DFT results

Formula & Symmetry & Functional & Drude plasma frequency [eV] & vF,rms [×10⁵ m/s] & Interconnect figure of merit ρλ [×10⁻¹⁶ Ω m²] & Minimum plasma frequency [eV] & Highest plasma frequency ωp in any direction [eV] & Figure of merit ρλ along the optimal transport axis [×10⁻¹⁶ Ω m²] \\
\hline
CaFeNb2N4 & Cmcm & DFT-r2SCAN & 1.62 & 2.53 & 52.7 & 0.90 & 2.15 & 33.6 \\
ZrRhPd & Cmmm & DFT-r2SCAN & 3.83 & 5.98 & 21.1 & 3.34 & 4.07 & 18.3 \\
Cu2Sn3 & R-3c & DFT-r2SCAN & 5.95 & 8.67 & 12.9 & 5.87 & 5.99 & 12.6 \\
Mg2NiIr3Ge4 & P-4m2 & DFT-r2SCAN & 3.77 & 4.69 & 17.5 & 2.84 & 4.16 & 14.2 \\
Ti3Fe4Ge4 & Immm & DFT-r2SCAN & 2.31 & 2.27 & 22.8 & 1.91 & 2.50 & 19.4 \\
YScMg6 & P4/mmm & DFT-r2SCAN & 3.24 & 3.30 & 17.9 & 3.22 & 3.27 & 17.7 \\
NbRu6Ga5 & Cmmm & DFT-r2SCAN & 4.31 & 3.78 & 12.0 & 3.80 & 4.71 & 10.7 \\
Ti3CS & Cmcm & DFT-r2SCAN & 2.90 & 3.02 & 19.1 & 2.32 & 3.29 & 14.5 \\
Ca6MgAu2 & Immm & DFT-r2SCAN & 2.60 & 3.17 & 25.1 & 2.28 & 3.05 & 19.5 \\
Mn2FeAl & Pmmm & DFT-r2SCAN & 2.34 & 2.39 & 22.7 & 1.29 & 2.74 & 16.1 \\
Yb7Ni4Sn13 & P4/m & DFT-r2SCAN & 2.32 & 2.59 & 26.5 & 1.72 & 3.20 & 15.1 \\
Co2Rh3Ir3 & Immm & DFT-r2SCAN & 6.31 & 4.60 & 6.29 & 5.71 & 6.67 & 5.70 \\
LaNi5Sn2 & Immm & DFT-r2SCAN & 3.29 & 2.78 & 14.0 & 2.83 & 3.95 & 9.86 \\
ZrTaPd14 & P4/mmm & DFT-r2SCAN & 3.97 & 3.36 & 13.0 & 3.42 & 4.21 & 12.2 \\
V3Ru3Ir2 & Pmmm & DFT-r2SCAN & 4.73 & 3.63 & 9.02 & 4.45 & 5.11 & 8.32 \\
La3YP4 & Cmmm & r²SCAN+rVV10 & 0.55 & 3.06 & 553 & 0.52 & 0.59 & 473 \\